At the PET-MAD-S 1.6 (machine-learned potential) level, HgCs2Po2 in C2/m, No. 12 (remark: doubtful: it relaxed to a cell whose proportions differ from the given one's by over 8%; without LO-TO splitting) shows a highest optical phonon frequency at Γ of 172 cm⁻¹.

According to PET-MAD-S 1.6 (machine-learned potential), ScRbTe2 in P63/mmc, No. 194 has a polycrystalline shear modulus in the Voigt-Reuss-Hill approximation of 20.70 GPa, a Young's modulus E in the Hill approximation of 51.19 GPa, a c11 of 58.21 GPa, a c12 of 17.20 GPa, a c13 of 19.48 GPa and a c33 of 63.12 GPa.

According to DFT-r2SCAN, AlMg2 in P63/mmc, No. 194 has a room-temperature resistivity of 7.1 μΩ·cm.

According to DFT-HSE06, Hg2Zn2S3Se in R3m has a computed bandgap of 1.17 eV.

According to M06-SX, ilmenite-type NbLiO3 in R-3, No. 148 (-1% biaxial strain in the (11-20) plane) has a computed bandgap of 6.18 eV. Measurements on unstrained NbLiO3 (R3c) find a band gap of 4.0 eV (approximate value).

At the r2SCAN+rVV10 level, FeCo3Al2 in P4/mmm shows a density of states within about 0.4 eV of the Fermi energy of 0.277 states/eV per atom, a spin polarization near the Fermi level of 17.89 % and a maximum site-projected spin moment of 3.040 Bohr magnetons.

At the M11 level, Cs2PbZn2Te4 in C2/m shows a computed minimum vertical band gap of 6.224 eV.

At the DFT-HSE06 level, AuZrGe2 in P4/mmm, No. 123 shows a frequency of the lowest Γ-point optical mode (negative values denote imaginary frequencies) of 71.16 cm⁻¹.

At the PET-OMat-S (machine-learned potential) level, La2Ag3Al in Cm shows a heat of formation of -0.36 eV atom⁻¹.

At the LDA (VWN) level, Y3C in R-3c, No. 167 (on the lattice of Y3O) shows a computed bandgap of 0.00 eV.

At the DFT-r2SCAN level, NbRu2Zn in Fm-3m (at 10 GPa) (remark: without LO-TO splitting) shows a highest optical phonon frequency at Γ of 223 cm⁻¹.

At the mBEEF level, AlGa2ScN4 in Amm2, No. 38 shows a me* of 0.26 m0.

At the DFT-r2SCAN level, Ag3Ni2Zr in P6/mmm, No. 191 (on the lattice of ZrNi2Zn3) shows a density of states within about 0.2 eV of the Fermi energy of 0.524 states/eV per atom and a maximum site-projected spin moment of 0.000 Bohr magnetons.

According to HISS, Co2MnGe in Fm-3m, No. 225 has a magnetic moment of 1.97 Bohr magnetons per atom. In experiments on it, the saturation moment per atom is 1.33 μB (bulk).

According to DFT-r2SCAN, Li5NBr2 in Immm (at 4 GPa) has a volume of 15.3 Å³ per atom.

According to DFT-HSE06, In4BAs4Sb in R3m, No. 160 has a computed bandgap of 0.00 eV.